{"formula": "bare Si(100) in the p(2×2) buckled-dimer reconstruction", "case": "Si atom (in C3H9Si; bonded to 3 C, and to Si of the surface) of reacted SiMe3(NHSiMe3) (split into C3H9Si (on Si) and C3H10NSi (on Si)), surface concentration Γ = 0.85 nm⁻²", "xc": "r²SCAN ΔSCF on r²SCAN+rVV10 geometries", "remark": "its lab check passed, but had no case like this; other products may be lower", "core-level Si 2p3/2 binding energy (from the vacuum level of the adsorbate-free surface, calibrated to one measured line) [eV]": 104.87, "core-level Si 2p3/2 binding-energy shift (relative to the substrate's own line) [eV]": 0.62, "initial-state part of the Si 2p3/2 shift (relative to the substrate's own line) [eV]": -0.40, "final-state (screening) part of the Si 2p3/2 shift (relative to the substrate's own line) [eV]": 1.02}
{"formula": "α-cristobalite SiO2(101) with 4.9 F per nm²", "case": "surface Si atom (bonded to F and 3 O, and to N of the adsorbate; 1.2 Å below the adsorbate-free surface's top heavy atom) beside intact adsorbed SiMe3(NMe2), coverage 0.61 per nm²", "xc": "HSE06 ΔSCF on r²SCAN+rVV10 geometries", "remark": "its lab check passed, but had no case like this", "core-level Si 2p3/2 binding energy (from the vacuum level of the adsorbate-free surface, calibrated to one measured line) [eV]": 109.57, "core-level Si 2p3/2 binding-energy shift (relative to the substrate's own line) [eV]": -0.27}